crystal  symmetry  system  method  result
cubic VZr$_{31}$N$_{32}$  Pm$\bar{3}$m  -  r²SCAN  net spin moment 0.00 μB per atom
TmZr5  P-62m  (21-30) surface  r²SCAN  γ$_{surf}$ 1.70 J m-2
hexagonal ScAuO$_2$  P6$_3$/mmc  -  DD-RSH-CAM with spin-orbit coupling  computed band gap E$_g$ 3.38 eV
V2Cu  Immm  -  r²SCAN  formation energy 0.14 eV atom⁻¹